DFT results

KAg5F6 [C2/m, No. 12] | r²SCAN | conduction-band density-of-states effective mass 0.55 mₑ | effective conduction band density of states (300 K) 1e+19 per cm³ | energy distance from the lowest conduction band to the next 4.19 eV | effective mass of a hole (m*_h) 2.7 mₑ | hole density-of-states effective mass 9.1 mₑ | VB effective density of states at 300 K 6.9e+20 per cm³
Li2Po [Fm-3m] | r²SCAN+rVV10 | conduction-band density-of-states effective mass 0.76 mₑ | effective conduction band density of states (300 K) 1.7e+19 per cm³ | energy distance from the lowest conduction band to the next 2.15 eV | effective mass of a hole (m*_h) 0.68 mₑ | hole density-of-states effective mass 2.3 mₑ | VB effective density of states at 300 K 8.5e+19 per cm³
MnTe2S6 [C2/m, No. 12] | r²SCAN+rVV10 | conduction-band density-of-states effective mass 6.7 mₑ | effective conduction band density of states (300 K) 4.3e+20 per cm³ | energy separation to the next conduction band of the same spin 0.41 eV | effective mass of a hole (m*_h) 0.40 mₑ | hole density-of-states effective mass 0.54 mₑ | VB effective density of states at 300 K 1e+19 per cm³
AsSeCl [P3m1, No. 156] | r²SCAN+rVV10 | conduction-band density-of-states effective mass 0.37 mₑ | effective conduction band density of states (300 K) 5.6e+18 per cm³ | energy distance from the lowest conduction band to the next 0.75 eV | effective mass of a hole (m*_h) 0.94 mₑ | hole density-of-states effective mass 2.6 mₑ | VB effective density of states at 300 K 1e+20 per cm³
LaCuSnSeS2 [Cmcm] | r²SCAN | conduction-band density-of-states effective mass 2.2 mₑ | effective conduction band density of states (300 K) 8.1e+19 per cm³ | energy distance from the lowest conduction band to the next 0.00 eV | effective mass of a hole (m*_h) 1.3 mₑ | hole density-of-states effective mass 1.9 mₑ | VB effective density of states at 300 K 6.7e+19 per cm³
Ga2SnCl8 [C2/m, No. 12] | r²SCAN+rVV10 | conduction-band density-of-states effective mass 4.0 mₑ | effective conduction band density of states (300 K) 2e+20 per cm³ | energy distance from the lowest conduction band to the next 0.00 eV | effective mass of a hole (m*_h) 3.9 mₑ | hole density-of-states effective mass 6.6 mₑ | VB effective density of states at 300 K 4.2e+20 per cm³
Ag2NbO2(PO4) [C2/m] | r²SCAN | conduction-band density-of-states effective mass 0.70 mₑ | effective conduction band density of states (300 K) 1.5e+19 per cm³ | energy distance from the lowest conduction band to the next 0.40 eV | effective mass of a hole (m*_h) 11 mₑ | hole density-of-states effective mass 15 mₑ | VB effective density of states at 300 K 1.5e+21 per cm³
Fr2RbRuF6 [Fm-3m] | r²SCAN | conduction-band density-of-states effective mass 6.1 mₑ | effective conduction band density of states (300 K) 3.8e+20 per cm³ | energy separation to the next conduction band of the same spin 1.72 eV | energy of the opposite-spin conduction band minimum above the CBM 1.59 eV | effective mass of a hole (m*_h) 37 mₑ | hole density-of-states effective mass 25 mₑ
Sr10Mg5WMo4O30 [P-1, No. 2] | r²SCAN | conduction-band density-of-states effective mass 3.3 mₑ | effective conduction band density of states (300 K) 1.5e+20 per cm³ | energy distance from the lowest conduction band to the next 0.08 eV | effective mass of a hole (m*_h) 2.7 mₑ | hole density-of-states effective mass 8.3 mₑ | VB effective density of states at 300 K 6e+20 per cm³
OsSbSe [P21/c, No. 14] | r²SCAN | conduction-band density-of-states effective mass 2.3 mₑ | effective conduction band density of states (300 K) 8.8e+19 per cm³ | energy distance from the lowest conduction band to the next 0.20 eV | effective mass of a hole (m*_h) 1.0 mₑ | hole density-of-states effective mass 4.4 mₑ | VB effective density of states at 300 K 2.3e+20 per cm³
BaNiPuO6 [P21/c] | r²SCAN+U | conduction-band density-of-states effective mass 3.1 mₑ | effective conduction band density of states (300 K) 1.4e+20 per cm³ | energy separation to the next conduction band of the same spin 0.00 eV | energy of the opposite-spin conduction band minimum above the CBM 0.65 eV | effective mass of a hole (m*_h) 11 mₑ | hole density-of-states effective mass 7.7 mₑ
HfWO4 [Cmmm, No. 65] | r²SCAN+U | conduction-band density-of-states effective mass 2.1 mₑ | effective conduction band density of states (300 K) 7.5e+19 per cm³ | energy separation to the next conduction band of the same spin 1.38 eV | effective mass of a hole (m*_h) 1.7 mₑ | hole density-of-states effective mass 2.5 mₑ | VB effective density of states at 300 K 1e+20 per cm³
NaNpOsO6 [P-31c] | r²SCAN | conduction-band density-of-states effective mass 16 mₑ | effective conduction band density of states (300 K) 1.6e+21 per cm³ | energy separation to the next conduction band of the same spin 0.06 eV | effective mass of a hole (m*_h) 2.7 mₑ | hole density-of-states effective mass 6.0 mₑ | VB effective density of states at 300 K 3.7e+20 per cm³
Ni2Mo3O8 [P63mc, No. 186] | r²SCAN+U | conduction-band density-of-states effective mass 17 mₑ | effective conduction band density of states (300 K) 1.8e+21 per cm³ | energy separation to the next conduction band of the same spin 0.00 eV | effective mass of a hole (m*_h) 3.7 mₑ | hole density-of-states effective mass 5.4 mₑ | VB effective density of states at 300 K 3.2e+20 per cm³
BiGaRuO6 [P42nm, No. 102] | r²SCAN | conduction-band density-of-states effective mass 0.45 mₑ | effective conduction band density of states (300 K) 7.6e+18 per cm³ | energy separation to the next conduction band of the same spin 0.00 eV | effective mass of a hole (m*_h) 1.4 mₑ | hole density-of-states effective mass 5.2 mₑ | VB effective density of states at 300 K 3e+20 per cm³
K2Na2Sm4Nb2O13 [C2/c, No. 15] | r²SCAN | conduction-band density-of-states effective mass 13 mₑ | effective conduction band density of states (300 K) 1.2e+21 per cm³ | energy distance from the lowest conduction band to the next 0.00 eV | effective mass of a hole (m*_h) 3.6 mₑ | hole density-of-states effective mass 5.5 mₑ | VB effective density of states at 300 K 3.3e+20 per cm³
Li2MnGeCl6 [R3] | r²SCAN+U | conduction-band density-of-states effective mass 6.2 mₑ | effective conduction band density of states (300 K) 3.9e+20 per cm³ | energy separation to the next conduction band of the same spin 0.04 eV | effective mass of a hole (m*_h) 2.1 mₑ | hole density-of-states effective mass 2.0 mₑ | VB effective density of states at 300 K 6.9e+19 per cm³
Ba2InF8 [C2/m] | r²SCAN | conduction-band density-of-states effective mass 9.4 mₑ | effective conduction band density of states (300 K) 7.2e+20 per cm³ | effective mass of a hole (m*_h) 14 mₑ | hole density-of-states effective mass 22 mₑ | VB effective density of states at 300 K 2.7e+21 per cm³ | separation of the two highest valence bands in the VBM spin channel 0.00 eV
Li7US6 [R3, No. 146] | r²SCAN | conduction-band density-of-states effective mass 16 mₑ | effective conduction band density of states (300 K) 1.6e+21 per cm³ | energy separation to the next conduction band of the same spin 0.02 eV | hole density-of-states effective mass 27 mₑ | VB effective density of states at 300 K 3.6e+21 per cm³ | separation of the two highest valence bands in the VBM spin channel 0.60 eV
Cs2Ag2SrBr6 [C2/m, No. 12] | r²SCAN+rVV10 | conduction-band density-of-states effective mass 0.40 mₑ | effective conduction band density of states (300 K) 6.3e+18 per cm³ | energy distance from the lowest conduction band to the next 1.39 eV | effective mass of a hole (m*_h) 1.4 mₑ | hole density-of-states effective mass 1.7 mₑ | VB effective density of states at 300 K 5.7e+19 per cm³
FrGeF5 [Imma, No. 74] | r²SCAN | conduction-band density-of-states effective mass 0.58 mₑ | effective conduction band density of states (300 K) 1.1e+19 per cm³ | energy distance from the lowest conduction band to the next 2.59 eV | effective mass of a hole (m*_h) 13 mₑ | hole density-of-states effective mass 15 mₑ | VB effective density of states at 300 K 1.4e+21 per cm³
RbKH2Br4 [I422, No. 97] | r²SCAN+rVV10 | conduction-band density-of-states effective mass 0.35 mₑ | effective conduction band density of states (300 K) 5.3e+18 per cm³ | energy distance from the lowest conduction band to the next 1.23 eV | effective mass of a hole (m*_h) 1.3 mₑ | hole density-of-states effective mass 6.3 mₑ | VB effective density of states at 300 K 4e+20 per cm³
Rb2CeU2Se6 [C2/m, No. 12] | r²SCAN+rVV10 | conduction-band density-of-states effective mass 2.6 mₑ | effective conduction band density of states (300 K) 1e+20 per cm³ | energy separation to the next conduction band of the same spin 0.63 eV | energy of the opposite-spin conduction band minimum above the CBM 1.08 eV | effective mass of a hole (m*_h) 5.4 mₑ | hole density-of-states effective mass 6.1 mₑ
CuSb6O8(SO4)2 [P-1, No. 2] | r²SCAN+rVV10 | conduction-band density-of-states effective mass 17 mₑ | effective conduction band density of states (300 K) 1.7e+21 per cm³ | energy separation to the next conduction band of the same spin 2.34 eV | effective mass of a hole (m*_h) 5.4 mₑ | effective hole mass in the layer plane 4.3 mₑ | hole density-of-states effective mass 4.0 mₑ
CsNa2CeI6 [R3, No. 146] | r²SCAN+U | conduction-band density-of-states effective mass 30 mₑ | effective conduction band density of states (300 K) 4e+21 per cm³ | energy separation to the next conduction band of the same spin 0.00 eV | energy of the opposite-spin conduction band minimum above the CBM 0.89 eV | hole density-of-states effective mass 19 mₑ | VB effective density of states at 300 K 2e+21 per cm³
C21H13CdNO4 [P-1] | r²SCAN+rVV10 | conduction-band density-of-states effective mass 6.1 mₑ | effective conduction band density of states (300 K) 3.8e+20 per cm³ | energy distance from the lowest conduction band to the next 0.00 eV | effective mass of a hole (m*_h) 7.3 mₑ | hole density-of-states effective mass 6.6 mₑ | VB effective density of states at 300 K 4.3e+20 per cm³
C13H12ClNO2 [P-1, No. 2] | r²SCAN+rVV10 | conduction-band density-of-states effective mass 6.3 mₑ | effective conduction band density of states (300 K) 4e+20 per cm³ | energy distance from the lowest conduction band to the next 0.00 eV | effective mass of a hole (m*_h) 29 mₑ | hole density-of-states effective mass 13 mₑ | VB effective density of states at 300 K 1.2e+21 per cm³
BaAuScSe3 [Cmcm] | r²SCAN+rVV10 | conduction-band density-of-states effective mass 1.4 mₑ | effective conduction band density of states (300 K) 4.1e+19 per cm³ | energy distance from the lowest conduction band to the next 0.00 eV | effective mass of a hole (m*_h) 0.64 mₑ | hole density-of-states effective mass 0.82 mₑ | VB effective density of states at 300 K 1.9e+19 per cm³
full-Heusler Ru2CrSi | r²SCAN | conduction-band density-of-states effective mass 2.6 mₑ | effective conduction band density of states (300 K) 1.1e+20 per cm³ | energy separation to the next conduction band of the same spin 0.00 eV | effective mass of a hole (m*_h) 0.36 mₑ | hole density-of-states effective mass 0.36 mₑ | VB effective density of states at 300 K 5.5e+18 per cm³
Rb2NaNbOF5 [I4mm] | r²SCAN | conduction-band density-of-states effective mass 13 mₑ | effective conduction band density of states (300 K) 1.2e+21 per cm³ | energy separation to the next conduction band of the same spin 0.00 eV | hole density-of-states effective mass 30 mₑ | VB effective density of states at 300 K 4.1e+21 per cm³
Na2AgPaCl8 [P2/m, No. 10] | r²SCAN+rVV10 | conduction-band density-of-states effective mass 28 mₑ | effective conduction band density of states (300 K) 3.7e+21 per cm³ | energy distance from the lowest conduction band to the next 0.19 eV | effective mass of a hole (m*_h) 2.2 mₑ | hole density-of-states effective mass 3.9 mₑ | VB effective density of states at 300 K 1.9e+20 per cm³
Ca3CoO6 [C2] | r²SCAN+U | conduction-band density-of-states effective mass 7.5 mₑ | effective conduction band density of states (300 K) 5.2e+20 per cm³ | energy separation to the next conduction band of the same spin 0.00 eV | energy of the opposite-spin conduction band minimum above the CBM 0.80 eV | effective mass of a hole (m*_h) 12 mₑ | hole density-of-states effective mass 6.4 mₑ